Simulation summary

We ran DFT (PBEsol) on the band of the Sn-O stretch of OH bonded to Sn (one mode per cell) at the reacting site after the step Sn-O-H* + HfCl4 → Sn-O-HfCl3* + HCl (earlier: SnCl4 binds at O-H and loses Cl as HCl, then H2O replaces the grafted group's Cl with OH, releasing HCl (three times)) on α-cristobalite SiO$_{2}$(101) with a single-silanol density of 4.9 nm⁻² (cell area 1.6 nm²) (remark: not checked against measurements; the product may have lower forms; rough, from few k-points) and found that its sum of the two in-plane components of the infrared intensity per cell is 41 km/mol.